First-principles data

When GaAlNi₂Y₄ (P4/mmm) is calculated with BEEF-vdW (remark: doubtful: it includes the strain energy of another functional's geometry), the energy of mixing from Y2NiGa and Y2NiAl in the P4/mmm structure is 4.604 meV/atom.